{"compound": "TiPdSi2", "space_group": "Pmc21", "system": "(010) surface, 4.8 Å film", "method": "PBEsol", "γ_surf [J m-2]": 1.45}
{"compound": "hexagonal yttrium oxide(0001) surface", "space_group": "P-3m1, No. 164", "system": "t_film = 17.3 Å", "method": "LDA", "remark": "doubtful: it includes the strain energy of another functional's geometry", "γ_surf [J m-2]": 1.13, "observed": "Y2O3 (cubic, Ia-3): mean surface energy 1.66 J/m² (surface enthalpy)"}
{"compound": "TaNb4Ru5(100) surface", "space_group": "C2/m, No. 12", "system": "t_film = 6.6 Å", "method": "r2SCAN", "γ_surf [J m-2]": 2.59}
{"compound": "MnFeB8(110) surface", "space_group": "P2/m, No. 10", "system": "t_film = 7.5 Å", "method": "MACE-MPA-0 (machine-learned potential)", "γ_surf [J m-2]": 1.98}
{"compound": "SnPb2Se2Te(100) surface", "space_group": "Immm, No. 71", "system": "t_film = 6.5 Å", "method": "r2SCAN", "remark": "doubtful: it includes the strain energy of another functional's geometry", "γ_surf [J m-2]": 0.44}
{"compound": "LaIr2As2(110) surface", "space_group": "P4/nmm, No. 129", "system": "t_film = 8.7 Å", "method": "PW91", "remark": "doubtful: it includes the strain energy of another functional's geometry", "γ_surf [J m-2]": 0.90}
{"compound": "TiSi", "space_group": "Cmmm", "system": "(010) surface, 8.2 Å film", "method": "PBEsol", "γ_surf [J m-2]": 1.41}
{"compound": "HfTiGe2Si2(110) surface", "space_group": "F222, No. 22", "system": "t_film = 4.3 Å", "method": "r²SCAN+rVV10", "γ_surf [J m-2]": 1.50}
{"compound": "TiAl4(110) surface", "space_group": "C2/m, No. 12", "system": "t_film = 9.0 Å", "method": "PBE", "γ_surf [J m-2]": 1.28}
{"compound": "Ga2TeSe(11-20) surface", "space_group": "R-3m, No. 166", "system": "t_film = 4.0 Å", "method": "PET-OMat-S (machine-learned potential)", "γ_surf [J m-2]": 0.11}
{"compound": "L11 PtCu", "space_group": "R-3m", "system": "(10-10) surface, 3.9 Å film", "method": "LDA", "remark": "doubtful: it includes the strain energy of another functional's geometry", "γ_surf [J m-2]": 2.56}
{"compound": "fcc ruthenium(111) surface", "system": "t_film = 6.5 Å", "method": "SevenNet-0 (machine-learned potential)", "γ_surf [J m-2]": 2.65}
{"compound": "zinc-blende tantalum carbide(110) surface", "system": "t_film = 5.1 Å", "method": "PET-MAD-S 1.6 (machine-learned potential)", "γ_surf [J m-2]": 2.39, "observed": "TaC (phase not stated): mean surface energy 1.29 J/m² (1373 K)"}
{"compound": "LaMn2Ge2", "space_group": "I4/mmm", "system": "(101) surface, 11.3 Å film", "method": "LDA", "remark": "doubtful: it includes the strain energy of another functional's geometry", "γ_surf [J m-2]": 1.80}
{"compound": "tetragonal WSi2", "space_group": "I4/mmm", "system": "(001) surface, 7.8 Å film", "method": "PW91", "remark": "doubtful: it includes the strain energy of another functional's geometry", "γ_surf [J m-2]": 2.36}
{"compound": "β-zirconium monosilicide(010) surface", "system": "t_film = 19.9 Å", "method": "WC", "remark": "doubtful: it includes the strain energy of another functional's geometry", "γ_surf [J m-2]": 2.16}
{"compound": "L10 NiFe", "space_group": "P4/mmm", "system": "(110) surface, 5.3 Å film", "method": "RPBE", "remark": "doubtful: it includes the strain energy of another functional's geometry", "γ_surf [J m-2]": 2.44}
{"compound": "SnGeO4(100) surface", "space_group": "P-421m, No. 113", "system": "t_film = 6.9 Å", "method": "rigid-ion Morse (force field)", "γ_surf [J m-2]": 2.04}
{"compound": "IrCo(11-20) surface", "space_group": "R-3m, No. 166", "system": "t_film = 5.3 Å", "method": "PBE", "remark": "not the ground state", "γ_surf [J m-2]": 2.60}
{"compound": "Mg2STe(11-20) surface", "space_group": "P3m1, No. 156", "system": "t_film = 10.7 Å", "method": "r2SCAN", "remark": "doubtful: it includes the strain energy of another functional's geometry", "γ_surf [J m-2]": 0.35}
{"compound": "W2CSi(11-20) surface", "space_group": "P-6m2, No. 187", "system": "t_film = 8.9 Å", "method": "r2SCAN", "γ_surf [J m-2]": 2.69}
{"compound": "KCaCO3F", "space_group": "P-6m2", "system": "(11-20) surface, 10.3 Å film", "method": "r2SCAN", "remark": "doubtful: it includes the strain energy of another functional's geometry", "γ_surf [J m-2]": 0.53}
{"compound": "YScN2(010) surface", "space_group": "C2/m, No. 12", "system": "t_film = 5.0 Å", "method": "SevenNet-0 (machine-learned potential)", "γ_surf [J m-2]": 2.37}
{"compound": "WMo3", "space_group": "P4/mmm", "system": "(110) surface, 4.4 Å film", "method": "PBEsol", "γ_surf [J m-2]": 3.10}